DFT results

Na2TlPTe4 in I-42m / DFT (LDA) (remark: doubtful: it relaxed to a cell whose proportions differ from the given one's by over 8%) / heat of formation -0.30 eV/atom
CdLi4As2 in R-3m / DFT (LDA) / heat of formation -0.61 eV/atom
YSiGe in P63/mmc / DFT (LDA) (remark: doubtful: it includes the strain energy of another functional's geometry) / heat of formation -0.53 eV/atom
MgHf2B6 in P6/mmm / vdW-DF-cx (remark: doubtful: it includes the strain energy of another functional's geometry) / heat of formation -0.78 eV/atom
Ba2SnGeO6 in P4/mmm / MACE-MPA-0 (machine-learned potential) / heat of formation -2.26 eV/atom
intermetallic Ti3Fe2Co in Cm / DFT-PBEsol / heat of formation -0.23 eV/atom
potassium lithium scandium bromide (K2LiScBr6) in P4/mcc / DFT (LDA) / heat of formation -1.98 eV/atom
mercury zinc selenide (Hg2Zn3Se5) in R3m / SCAN+rVV10 (remark: doubtful: it includes the strain energy of another functional's geometry) / heat of formation -0.49 eV/atom
Hf4B3C in Pm-3m / DFT-PBEsol / heat of formation -0.56 eV/atom
Ga2Se2Te in R3m / r2SCAN+rVV10 / heat of formation -0.40 eV/atom
nickel boride (Ni3B2) in Imma / DFT (r2SCAN) / heat of formation 0.01 eV/atom
CrOF2 in P4/mmm / DFT (r2SCAN) (remark: not the ground state) / heat of formation -2.45 eV/atom
Pb6ZnSTe6 in R3m / DFT (r2SCAN) / heat of formation -0.47 eV/atom
scandium palladium telluride (ScPd6Te) in P4/mmm / hybrid DFT (HSE06) / heat of formation -0.71 eV/atom
Li2Sn3SiTe6 in C2/m / hybrid DFT (HSE06) (remark: doubtful: it includes the strain energy of another functional's geometry) / heat of formation -0.36 eV/atom
intermetallic Ba6Zn2HgIn3 in Immm / DFT (r2SCAN) / heat of formation -0.42 eV/atom